crystal  symmetry  case  functional  remark  result
Ca₄AuAg₂  R-3m, no. 166  Cd substitutional on Ag (Cd(Ag)), 1 out of 8  vdW-DF-cx  -  DOS within ~0.4 eV of E_F 0.694 states/eV per atom
Cu₄BiP₁₀  R3m, no. 160  neutral P vacancy defect (Vac(P)) (site 2 of 4), 30-atom supercell  HSE06  -  DOS within ~0.4 eV of E_F 0.181 states/eV per atom
Zr₄SnPN₂  P-6m2, no. 187  neutral interstitial O (Oᵢ), 32-atom supercell  N12  -  DOS within ~0.4 eV of E_F 0.361 states/eV per atom
PdAu3  P63/mmc  Li substituting for Pd, 1 in 6  PBEsol  -  DOS within ~0.4 eV of E_F 0.337 states/eV per atom
FeCoSi  P-62m, no. 189  -  PBEsol  -  DOS within ~0.4 eV of E_F 0.898 states/eV per atom; spin polarization near E_F -49.45 %; maximum local spin moment 2.206 μB
Ti₅V₃Al₂N₆  P3m1, no. 156  Mn substitutional on vanadium (Mn(V)) (site 1 of 3), Mn doping level: 11.1%  r2SCAN+rVV10  doubtful: the cells may be in different spin or electronic states, so their differences needn't come from the stated change  DOS within ~0.4 eV of E_F 0.453 states/eV per atom
Ti2Co8CuNi  P-4m2  -  r2SCAN  doubtful  DOS within ~0.4 eV of E_F 0.949 states/eV per atom; spin polarization near E_F -56.79 %; maximum local spin moment 1.793 μB; ΔH_mix relative to TiCo₄Cu (F-43m) and TiCo₄Ni (F-43m) -1.176 meV per atom
rock-salt InAs  Fm-3m  W substituting for In, 1 in 16  TM  -  DOS within ~0.4 eV of E_F 0.442 states/eV per atom